Simulation summary

Calculations on the reaction Ru(hfac)2* → Ru(CF3C(O)CC(CF3)O)(hfac)* + H* on Ru(0001) (hfac: hexafluoroacetylacetonate) with rev-vdW-DF2 yield a C-H bond length in the transition state (breaking bond) of 1.62 Å, a rigid-slab imaginary frequency at the first-order saddle point, given as a positive number of 925 cm^-1, a q<sub>Bader</sub>(ads) at the TS of -1.87 e and a ZPVE correction to the forward barrier height of -0.18 eV.